Task: estimate the the study of adsorption in HSE06+D4 (starting from PBEsol's structures) result for the (010) Pr$_{3}$Pt$_{2}$P surface (Cmmm).
Answer: CH$_{3}$ adsorption energy (HSE06+D4) 0.35 eV